With DFT (r2SCAN), we obtain for a neutral Ge vacancy (site 2 of 7) in Sn4Si4CGe7 in Pm (32-atom cell) an electronic density of states near the Fermi level (within about 0.4 eV) of 0.203 states/eV per atom.
Calculations on Li2H6S3O in Cm, #8 with PBEsol+D3 (remark: doubtful) yield a harmonic average of the effective mass of holes over crystal directions of 1.899 mₑ.